{"formula": "corundum-type Ga₂O₃ (0001)", "case": "6.7 Å thick layer", "xc": "PBEsol", "ionization energy [eV]": 7.25}
{"formula": "Sn₂S₃Se", "sg": "Pm, No. 6", "case": "isolated sheet, 1-layer slab", "xc": "HSEsol", "remark": "doubtful", "ionization energy [eV]": 6.83}
{"formula": "Cd₂SSe (112̄0)", "sg": "P3m1, No. 156", "case": "4.3 Å thick layer", "xc": "HSE06@PBE", "ionization energy [eV]": 6.67}
{"formula": "Al₂AsBi (112̄0)", "sg": "P3m1, No. 156", "case": "8.6 Å thick layer", "xc": "PBE+D3", "ionization energy [eV]": 4.70}
{"formula": "anti-CdCl2-type Cs2O", "sg": "R-3m", "case": "(11-20) surface, 18.6 Å film", "xc": "r2SCAN", "ionization energy [eV]": 2.11}
{"formula": "WMoSe₄", "sg": "Pmmn, No. 59", "case": "isolated sheet, 1-layer slab", "xc": "PBE+D3(BJ)", "ionization energy [eV]": 5.18}
{"formula": "BiSbTe₃", "case": "Sb(Bi)⁰ in a sheet, 35 atoms per supercell", "xc": "PBE", "ionization energy [eV]": 5.19}
{"formula": "ZnHgSTe", "sg": "P3m1", "case": "(11-20) surface, 4.3 Å film", "xc": "HSE06+D3(BJ)", "ionization energy [eV]": 6.31}
{"formula": "cotunnite-type BaI₂ (001)", "case": "5.4 Å thick layer", "xc": "PBE", "ionization energy [eV]": 6.72}
{"formula": "CuPt-ordered GaInAs2", "sg": "R3m", "case": "(11-20) surface, 4.2 Å film", "xc": "HSE06", "ionization energy [eV]": 5.60}
{"formula": "HgZnS₂ (112̄0)", "sg": "R3m, No. 160", "case": "6.0 Å thick layer", "xc": "PBE+D3(BJ)", "ionization energy [eV]": 5.93}
{"formula": "Zn3SeTe2", "sg": "P3m1", "case": "(11-20) surface, 8.4 Å film", "xc": "RPBE", "ionization energy [eV]": 5.22}